Hf3RuRh2 in P4/mmm, #123 by r²SCAN -> density of electronic states g(E) within roughly 0.2 eV on either side of the Fermi level 0.688 states/eV per atom
Ni4Sn3Sb in C2/m by SevenNet-l3i5 (machine-learned potential) -> atomic volume 17 Å³ per atom
In6WO12 in R-3, #148, +1.2% axial strain in the [0001] direction by TPSS -> CBM effective mass 0.23 m_0
ordered GeS0.5Te0.5 in R3m, #160, (0001) biaxial strain, ε = -0.75% by HSE06@PBE -> computed direct band gap 0.537 eV
Bi3SbS3 in P21/m, #11, (100) biaxial strain, ε = +1% by LDA -> CBM effective mass 0.15 m_0
beta-cristobalite silica in I-42d, #122, under +6.75% shear between [100] and [001] by CHGNet 0.3.0 (machine-learned potential) -> strain energy 4.700 meV atom⁻¹, tangential stress 1.707 GPa
La2NiAl4Ge2 in I4/mmm, #139, (100) biaxial strain, ε = -1.2% by PET-OMat-S (machine-learned potential) -> strain energy 2.987 meV atom⁻¹, avg. in-plane stress (+ = tension) -2.026 GPa
β-gallium(III) oxide by WC -> computed direct band gap 2.235 eV; vs measured: smallest direct gap = 4.9 eV (β, ARPES)